Computed values

Formula; Space group; System; Functional; Result; experiment
Ge3Si3N8; C2; -; SCAN; "computed max. energy gap near E_F 3.503 eV; computed gap between the highest occupied and lowest unoccupied levels 3.503 eV"; -
CsBr (cesium bromide); I4/mmm; at a (001) biaxial strain of -1.5%; HSE06; "computed max. energy gap near E_F 5.452 eV; computed gap between the highest occupied and lowest unoccupied levels 5.452 eV"; unstrained CsBr (Pm-3m): band gap 7.3 eV
Ta2O5 (tantalum pentoxide); Pmmn; -; HSE06@PBE; "computed max. energy gap near E_F 3.995 eV; computed gap between the highest occupied and lowest unoccupied levels 3.995 eV"; Ta2O5 (phase not stated): band gap 3.85 eV (crystalline)
Hf2Si3C5; Cm; vanadium replacing Hf (site 1 of 2), on 1 of 6 sublattice sites; HSE06; "computed max. energy gap near E_F 0.269 eV; computed gap between the highest occupied and lowest unoccupied levels 0.000 eV; total spin magnetic moment of the cell 1 μB; maximum local spin moment 0.582 μB"; -